Computed values

| Compound | Space group | Method | Result |
|---|---|---|---|
| CrP2O7 | P21 | r2SCAN+U | bulk/shear modulus ratio 1.54; vl 6.56 km/s; transverse elastic wave velocity vt 3.87 km/s; vm 4.29 km/s; Debye temperature 552 K; minimum phonon thermal conductivity 1.5 W/(m K) |
| Ba2NbO4 | I4/mmm | DFT (r2SCAN) | bulk modulus K 122 GPa |
| La2Rh6As3 (lanthanum rhodium arsenide) | P-62m | DFT (r2SCAN) | magnetization M 0.1 μB/atom |
| Hf3Rh5 | Pbam | DFT (r2SCAN) | 450 nm reflectance 47 %; 550 nm reflectance 51 %; 633 nm reflectance 56 %; 650 nm reflectance 55 % |